Simulation summary

Crystal, Space group, Case, Functional, Remark, Result
diamond cubic Si, "Fd-3m, #227", "vacancy paired with substitutional zinc, charge -1, spin 1/2, about Cs symmetry, nucleus: Si with 4 Si at 2.35 to 2.36 Å, 8.74 Å from the atom with the most spin, mean of 2 alike", DFT-HSE06, -, Voronoi spin population of the atom 0.019 electrons; N_s↑ − N_s↓ in the atom's PAW sphere 0.001 electrons; p-orbital spin population in the atom's PAW sphere 0.008 electrons
4H-SiC, -, "fluorine interstitial paired with fluorine at the carbon position, 4H polytype, charge +1, spin 1/2, on the quasi-cubic site of C, about C1 symmetry, nucleus: Si with 1 F at 1.80 Å and 3 C at 1.83 to 1.85 Å, 3.63 Å from the atom with the most spin", PBEsol on HSE06 geometries, probably depends on the cell's size, Voronoi spin population of the atom 0.111 electrons